Simulation summary

Ga4Al3P7 [R3m]; DFT (PBEsol); transverse sound velocity v_t of the polycrystalline aggregate 3.836 km s⁻¹; Debye characteristic temperature from elastic data 465.5 K
monoclinic Cu2ZnY2Se5 [Cm]; r2SCANh (remark: doubtful: it relaxed to a cell whose proportions differ from the given one's by over 8%); computed E_g 1.78 eV